Sn(Sb) in SrCuSb (P63/mmc, hexagonal) (1/8 substitution) was studied in r2SCAN meta-GGA, where its electronic DOS in a window of about ±0.4 eV centered on the Fermi energy equals 0.127 states/eV per atom.

IrAgSi2 (Pmn21, orthorhombic) was studied in DFT (PBEsol), where its electronic DOS in a window of about ±0.4 eV centered on the Fermi energy equals 0.352 states/eV per atom.

Within DFT (PBEsol), neutral V(Al) in A15 Nb3Al (Pm-3n, cubic) (32 atoms per supercell) is found to have an electronic DOS in a window of about ±0.4 eV centered on the Fermi energy of 1.284 states/eV per atom.

Within PBE+D3(BJ), neutral Al(P) in ordered AlP0.5As0.5 (R-3m, rhombohedral) (52 atoms per supercell) is found to have an electronic DOS in a window of about ±0.4 eV centered on the Fermi energy of 0.295 states/eV per atom.

Within RPBE, Mn(Co) (6-fold site) in spinel Co3S4 (16.7% Mn substitution) (remark: doubtful) is found to have an electronic DOS in a window of about ±0.4 eV centered on the Fermi energy of 0.654 states/eV per atom, a spin polarization ratio near the Fermi energy of 2.94 %, a total magnetic moment per cell of 2.013 μB and a maximum local spin moment of 2.838 μB.

Ge(Si) (site 1 of 2) in PtPdSi2 (Pmn21, orthorhombic) (1/16 substitution) was studied in optB88-vdW, where its electronic DOS in a window of about ±0.4 eV centered on the Fermi energy equals 0.264 states/eV per atom.

Within DFT (PBE), neutral V(In) in InGaCuO4 (R3m, rhombohedral) (28 atoms per supercell) is found to have an electronic DOS in a window of about ±0.4 eV centered on the Fermi energy of 0.433 states/eV per atom, a spin polarization ratio near the Fermi energy of 13.46 %, a total magnetic moment per cell of 2.364 μB and a maximum local spin moment of 0.593 μB.

Within r2SCAN+D3(BJ), B substituting for Si (next to 4 Si) in SiSn (I-4m2) (16.7% B) is found to have an electronic DOS in a window of about ±0.4 eV centered on the Fermi energy of 0.191 states/eV per atom.

Within DFT-LDA, Zn(Al) in NiAl2 (P-3m1, trigonal) (1/18 substitution) is found to have an electronic DOS in a window of about ±0.4 eV centered on the Fermi energy of 0.420 states/eV per atom.

P(Ge) (next to 1 Si and 3 Sn) in Sn2SiGe3 (P3m1, trigonal) (1/12 substitution) was studied in r2SCAN+SOC, where its electronic DOS in a window of about ±0.4 eV centered on the Fermi energy equals 0.146 states/eV per atom.

Pt(Ru) in ordered RuCl1.5Br1.5 (Amm2, orthorhombic) (1/8 substitution) was studied in DFT (PBE) (remark: doubtful), where its electronic DOS in a window of about ±0.4 eV centered on the Fermi energy equals 0.617 states/eV per atom.

Sn(Ti) in delta-TiH2 (1/16 substitution) was studied in DFT (PBEsol), where its electronic DOS in a window of about ±0.4 eV centered on the Fermi energy equals 0.464 states/eV per atom.

Within vdW-DF-cx, C(N) in B2NAs (C2/m, monoclinic) (12.5% C substitution) is found to have an electronic DOS in a window of about ±0.4 eV centered on the Fermi energy of 0.155 states/eV per atom.

A neutral O interstitial in Ta6CN2 (P312) (27-atom cell) was studied in revTPSS, where its electronic DOS in a window of about ±0.4 eV centered on the Fermi energy equals 0.361 states/eV per atom.

WRe (Cmmm, orthorhombic) was studied in r2SCAN meta-GGA, where its electronic DOS in a window of about ±0.4 eV centered on the Fermi energy equals 0.751 states/eV per atom.

A neutral Al vacancy (site 6 of 10) in RhPtCo3Al10 (Pm) (30-atom cell) was studied in r2SCAN meta-GGA, where its electronic DOS in a window of about ±0.4 eV centered on the Fermi energy equals 0.369 states/eV per atom.